Q: What does PBE give for trigonal TiTaNb4N6 (space group P3m1)?
A: The formation energy per atom is -1.2 eV atom⁻¹.